DFT results

Compound & Symmetry & Theory & Unit-cell parameter a [Å] & Lattice constant c [Å] \\
\hline
trigonal Ni5Cu7 & P3m1, no. 156 & PBEsol & 2.482 & 24.49 \\